With r²SCAN+U, we obtain for MgZnMnO4 [Imma, no. 74] (temperature: 300 K) a median MFP of heat-carrying phonons of 100 nm, a median group velocity of heat-carrying phonons of 4.0 km/s and a median lifetime of the phonons responsible for heat conduction of 21 ps.
With r²SCAN+rVV10, we obtain for samarium tribromide [Cmcm, no. 63] (evaluated at temperature T = 300 K) a median MFP of heat-carrying phonons of 14 nm, a median group velocity of heat-carrying phonons of 1.6 km/s and a median lifetime of the phonons responsible for heat conduction of 8.3 ps.
With r²SCAN, we obtain for petedunnite (CaZnSi$_{2}$O$_{6}$) (evaluated at temperature T = 300 K) a median MFP of heat-carrying phonons of 17 nm, a median group velocity of heat-carrying phonons of 3.6 km/s and a median lifetime of the phonons responsible for heat conduction of 4.2 ps.
Calculations on double perovskite Sr$_{2}$DyNbO$_{6}$ (evaluated at temperature T = 300 K) with r²SCAN yield a median MFP of heat-carrying phonons of 20 nm, a median group velocity of heat-carrying phonons of 2.7 km/s and a median lifetime of the phonons responsible for heat conduction of 6.2 ps.
With r²SCAN+U, we obtain for LuTiO3 [Pnma] (at 300 K) a median MFP of heat-carrying phonons of 31 nm, a median group velocity of heat-carrying phonons of 2.7 km/s and a median lifetime of the phonons responsible for heat conduction of 10 ps.
Calculations on vanadium(IV) oxide [P4/ncc, no. 130] (evaluated at temperature T = 300 K) with r²SCAN+U yield a median MFP of heat-carrying phonons of 72 nm, a median group velocity of heat-carrying phonons of 3.6 km/s and a median lifetime of the phonons responsible for heat conduction of 13 ps.
Calculations on InGaF6 [R-3] (at 300 K) with r²SCAN yield a median MFP of heat-carrying phonons of 24 nm, a median group velocity of heat-carrying phonons of 3.1 km/s and a median lifetime of the phonons responsible for heat conduction of 8.0 ps.
Calculations on NiIrF6 [R-3] (at 300 K) with r²SCAN+U yield a median MFP of heat-carrying phonons of 32 nm, a median group velocity of heat-carrying phonons of 2.8 km/s and a median lifetime of the phonons responsible for heat conduction of 12 ps.
With r²SCAN+U, we obtain for CrVO$_{3}$ (chromium vanadium oxide) [R3c, no. 161] (evaluated at temperature T = 300 K) a median MFP of heat-carrying phonons of 63 nm, a median group velocity of heat-carrying phonons of 4.3 km/s and a median lifetime of the phonons responsible for heat conduction of 12 ps.
Calculations on BaPt$_{2}$S$_{3}$ (barium platinum sulfide) [P4$_{1}$2$_{1}$2, no. 92] (evaluated at temperature T = 600 K) with r²SCAN yield a median MFP of heat-carrying phonons of 3.1 nm, a median group velocity of heat-carrying phonons of 1.4 km/s and a median lifetime of the phonons responsible for heat conduction of 2.2 ps.
Calculations on K$_{3}$Ho(PO$_{4}$)$_{2}$ [P2$_{1}$/m, no. 11] (evaluated at temperature T = 300 K) with r²SCAN yield a median MFP of heat-carrying phonons of 12 nm, a median group velocity of heat-carrying phonons of 2.6 km/s and a median lifetime of the phonons responsible for heat conduction of 4.0 ps.
With r²SCAN, we obtain for half-Heusler HfNiSi (evaluated at temperature T = 300 K) a median MFP of heat-carrying phonons of 440 nm, a median group velocity of heat-carrying phonons of 3.1 km/s and a median lifetime of the phonons responsible for heat conduction of 130 ps.
With r²SCAN, we obtain for HfZr2Pd4Sb4 [I-42m] (at 300 K) a median MFP of heat-carrying phonons of 93 nm, a median group velocity of heat-carrying phonons of 2.2 km/s and a median lifetime of the phonons responsible for heat conduction of 33 ps.
With r²SCAN+U, we obtain for CaMg6NiO8 [P4/mmm] (at 600 K) a median MFP of heat-carrying phonons of 40 nm, a median group velocity of heat-carrying phonons of 5.3 km/s and a median lifetime of the phonons responsible for heat conduction of 8.2 ps.
Calculations on Cs$_{3}$Al$_{2}$F$_{9}$ (cesium aluminum fluoride) [P6$_{3}$/mmc, no. 194] (evaluated at temperature T = 300 K) with r²SCAN yield a median MFP of heat-carrying phonons of 5.5 nm, a median group velocity of heat-carrying phonons of 1.6 km/s and a median lifetime of the phonons responsible for heat conduction of 3.7 ps.
Calculations on Cs4Ni3F10 [Cmce] (at 300 K) with r²SCAN+U yield a median MFP of heat-carrying phonons of 13 nm, a median group velocity of heat-carrying phonons of 1.7 km/s and a median lifetime of the phonons responsible for heat conduction of 6.8 ps.
With r²SCAN, we obtain for langasite-type Ba$_{3}$Zn$_{3}$(TeO$_{6}$)(PO$_{4}$)$_{2}$ (evaluated at temperature T = 300 K) a median MFP of heat-carrying phonons of 33 nm, a median group velocity of heat-carrying phonons of 2.4 km/s and a median lifetime of the phonons responsible for heat conduction of 9.7 ps.
Calculations on europium thioaluminate [Cccm, no. 66] (evaluated at temperature T = 300 K) with r²SCAN yield a median MFP of heat-carrying phonons of 16 nm, a median group velocity of heat-carrying phonons of 2.7 km/s and a median lifetime of the phonons responsible for heat conduction of 5.5 ps.
Calculations on SrYAgTe$_{2}$S [Cmcm, no. 63] (evaluated at temperature T = 300 K) with r²SCAN+rVV10 yield a median MFP of heat-carrying phonons of 24 nm, a median group velocity of heat-carrying phonons of 2.0 km/s and a median lifetime of the phonons responsible for heat conduction of 12 ps.
With r²SCAN, we obtain for magnesium selenate [Cmcm, no. 63] (evaluated at temperature T = 300 K) a median MFP of heat-carrying phonons of 23 nm, a median group velocity of heat-carrying phonons of 3.1 km/s and a median lifetime of the phonons responsible for heat conduction of 7.7 ps.
With r²SCAN+rVV10, we obtain for titanium iodate [P-1, no. 2] (evaluated at temperature T = 300 K) a median MFP of heat-carrying phonons of 4.6 nm, a median group velocity of heat-carrying phonons of 2.3 km/s and a median lifetime of the phonons responsible for heat conduction of 2.2 ps.
With r²SCAN, we obtain for Zn$_{2}$MnS$_{3}$ (zinc manganese sulfide) [Cc, no. 9] (evaluated at temperature T = 300 K) a median MFP of heat-carrying phonons of 270 nm, a median group velocity of heat-carrying phonons of 2.7 km/s and a median lifetime of the phonons responsible for heat conduction of 91 ps.
Calculations on chlorosodalite (Na$_{4}$Al$_{3}$Si$_{3}$O$_{12}$Cl) (evaluated at temperature T = 300 K) with r²SCAN yield a median MFP of heat-carrying phonons of 75 nm, a median group velocity of heat-carrying phonons of 3.2 km/s and a median lifetime of the phonons responsible for heat conduction of 17 ps.
With r²SCAN+rVV10, we obtain for BaCa2SbP [P4mm] (at 300 K) a median MFP of heat-carrying phonons of 19 nm, a median group velocity of heat-carrying phonons of 1.9 km/s and a median lifetime of the phonons responsible for heat conduction of 9.9 ps.